Computed values

According to PBE, TaRuO₄ in P2₁/c, no. 14 (remark: doubtful) has a density of states within about 0.4 eV of the Fermi level of 0.494 states/eV per atom and a spin polarisation near the Fermi level of -48.94 %.

According to PBEsol, Na₆S₅O in P31m, no. 157 (-0.5% biaxial strain in the (0001) plane) (remark: doubtful) has a static dielectric constant of 8.5.

Experimentally, unstrained AlSb (cubic, F-43m) has a density of 4.26 g/cm³ (298 K). At the PBE level, AlSb in F-43m (+0.8% uniaxial strain along [110]) shows a density of 4.092 g/cm³, a mean distance to the nearest neighbour of 2.693 Å, a shortest distance from Sb to its first shell of neighbours of 2.693 Å, a longest distance from Sb to its first shell of neighbours of 2.699 Å and a mean transverse strain of -0.196 %.

At the LDA level, In₃Te₂S in I4/mmm, no. 139 (remark: doubtful: it includes the strain energy of another functional's geometry) shows a formation energy of -0.36 eV per atom.

According to PBE, Ho₃FeB₇ in Cmcm, no. 63 has a volume of 11.2 Å³ per atom.

At the PBE level, β-LiPb in Pm-3m (remark: without LO-TO splitting) shows a highest zone-center phonon frequency of 242 cm⁻¹.

According to r2SCAN+D4, tetradymite-type Sb₂SeTe₂ (+3% uniaxial strain along [11-20]) has an energy relative to the unstrained cell of 5.332 meV/atom and a uniaxial stress, positive in tension of 1.821 GPa.

According to PET-OMat-S+D3(BJ) (machine-learned potential), gamma-triphosphorus pentanitride (-1.2% biaxial strain in the (001) plane) has an energy relative to the unstrained cell of 4.731 meV/atom and a mean in-plane stress, positive in tension of -7.050 GPa.